rev-vdW-DF2 gives the Br-transfer step from adsorbed AlHBr₂ to the Mo(110) surface, AlHBr₂* → AlHBr* + Br* (remark: this method missed its lab check; the saddle is mainly another motion than the bond's breaking) a barrier height from the adsorbed reactant to the transition state of 0.03 eV and an apparent activation energy relative to the gas-phase reactant of -2.89 eV. RPBE//rev-vdW-DF2 predicts that the H-transfer step from adsorbed RuH₂(PF₃)₃ to the Ru(0001) surface, RuH₂(PF₃)₃* → RuH(PF₃)₃* + H* has a barrier height from the adsorbed reactant to the transition state of 0.18 eV.